Computed values

An O atom (of a hydroxyl; neighbours Ga at 1.91 Å (which has 5 O), Zn at 1.91 Å (4 O); H at 0.977 Å; 0.98 Å from the defect) at interstitial H (charge -1; as a hydroxyl; nearest metals Ga at 2.3 Å, Zn at 2.4 Å, Ga at 2.6 Å, Ga at 3.1 Å and Zn at 3.2 Å) in amorphous Ga-Zn oxide (Ga:Zn = 5:1) was studied in HSE06 on r2SCAN geometries (remark: such values missed their lab check; a learned potential made the glass; metals trap two of the electrons), where its ¹⁷O QCC (C_Q) equals 8.10 MHz and its asymmetry parameter η of the electric field gradient tensor equals 0.33.